| Crystal | Symmetry | Theory | Result |
|---|---|---|---|
| ScAlN2 | R-3m | AM05 | calculated lowest direct bandgap 2.436 eV |
| SnRhHfLi | F-43m | DFT (PBEsol) | lowest optical phonon frequency at Γ (imaginary shown as negative) 155.9 1/cm; direction-averaged optical dielectric constant 17.09; isotropically averaged refractive index n(λ → ∞) 4.134; extraordinary minus ordinary refractive index 0.000 |